At the PBEsol level, Sr incorporated on the Bi sublattice (6-fold site) in pilsenite (Bi4Te3) in R-3m (substitution level 1/16) shows a calculated energy gap between occupied and unoccupied states of 0.000 eV.

According to r2SCAN+rVV10, a sheet of Hf2TiSe6 in P-31m (2 layers) has an E_vac − E_CBM of 5.30 eV.

According to r2SCAN, Ge substituting for Bi (next to 1 Sb and 5 Se) in Bi3SbSe3 in P21/m (1 in 12) has a cell parameter a of 9.092 Å, a cell parameter along the b axis of 4.228 Å, a c-axis lattice parameter of 12.23 Å, a doped-site bond distance d_avg, averaged over the 6 nearest neighbours of 2.797 Å and a volume change per atom of 1.708 %.

At the vdW-DF-cx level, AlGa5InSb7 in Cm shows a calculated energy gap between occupied and unoccupied states of 0.000 eV.

At the mBEEF level, CrMo(3 1 1) surface in Fd-3m (film 7.2 angstroms in thickness) (remark: doubtful: it includes the strain energy of another functional's geometry) shows a γ_surf of 3.33 J m-2.

At the PBEsol level, the (11-20) surface of Mg4PtSi2 in R-3m (4.4 Å film) shows a γ_surf of 0.92 J m-2.

According to r2SCAN, a neutral Zn-site vacancy in Zn2RuY in I4/mmm (32-site supercell, all Δμ = 0 relative to the elemental phases) has a formation enthalpy of 0.79 eV.

At the r2SCAN+D3(BJ) level, In7CdSe8 in Pm (pair arrangement: intermediate) shows a shortest Cd···Cd pair distance d_min of 4.068 Å.

At the HSE06 level, PtPdSb2(10-10) surface in P-3m1 (film 14.3 angstroms in thickness) shows an electron work function of 4.68 eV.

According to MS1, ZnMgSe2 in Cm has a volume per atom of 24.7 Å^3/atom.

At the HSE06 level, ScCa2O3(0 0 1) surface in Immm (film 4.9 angstroms in thickness) shows a density of electronic states g(E) within roughly 0.2 eV on either side of the Fermi level of 0.287 states/eV per atom.

According to HSE06, HgCd3S3Se(0 1 0) surface in Cm (film 10.4 angstroms in thickness) has an average nearest-neighbor distance of 2.517 Å, a z_max − z_min of the slab's atomic positions of 9.006 Å and a smallest interatomic separation of 2.439 Å.

At the HSE03 level, neutral antisite Nb on the Mo sublattice in MoNb4Si3 in C2/c (32-site supercell) shows a density of electronic states g(E) within roughly 0.4 eV on either side of the Fermi level of 0.479 states/eV per atom.

At the PBEsol level, VIrCuGa in F-43m shows an E_form of -0.28 eV/atom.

At the HSE06 level, Hf3ZrNi4Ga2BiSb in C2 shows an alloy formation enthalpy from the C2 parent compounds Hf3ZrNi4Ga2Sb2 and Hf3ZrNi4Ga2Bi2 of 1.843 meV/atom.

At the OFR2 level, a neutral Te-site vacancy (site 4 of 6) in Zn2HgTe3 in Cm (36-site supercell) shows a calculated largest gap near EF of 0.980 eV and a calculated energy gap between occupied and unoccupied states of 0.980 eV.

At the HSE06 level, the (010) surface of In5P4Sb in Cm (8.5 Å film) shows a calculated min. direct gap of 1.800 eV.

According to PBEsol, the (100) surface of Co3NiCu3 in I4mm (5.0 Å film) has a density of electronic states g(E) within roughly 0.2 eV on either side of the Fermi level of 1.025 states/eV per atom, a spin polarization around the Fermi energy of -65.83 % and a largest on-site spin moment of 1.828 μB.

According to LDA, Sr2Cu3O5 in Cmmm (remark: doubtful: it includes the strain energy of another functional's geometry) has an E_form of -1.83 eV/atom.

At the vdW-DF-cx level, Al3PdCo2Zr3(10-10) surface in P-62m (film 18.0 angstroms in thickness) (remark: doubtful: it includes the strain energy of another functional's geometry) shows a γ_surf of 2.54 J m-2.

According to r2SCAN+D3(BJ), lutetium oxyselenide(11-20) surface in P6_3/mmc (film 7.4 angstroms in thickness) has an E_vac − E_CBM of 2.56 eV.

According to r2SCAN+rVV10, Ga10PdSr2(1 0 1) surface in I4/mmm (film 12.9 angstroms in thickness) (remark: doubtful: it includes the strain energy of another functional's geometry) has a γ_surf of 1.06 J m-2.

According to PBEsol, In2Ag2Au3(0 0 1) surface in C2/m (film 13.2 angstroms in thickness) has a density of electronic states g(E) within roughly 0.2 eV on either side of the Fermi level of 0.307 states/eV per atom.

According to HISS, PdN2O6 in P2_1/c has a calculated VBM–CBM gap of 4.72 eV.